Computed values

| crystal | symmetry | system | theory | density of states within about 0.2 eV of the Fermi level [states/eV per atom] |
|---|---|---|---|---|
| NiCu4 | R-3m | +2.4% uniaxial strain along [0001] | AM05 | 0.472 |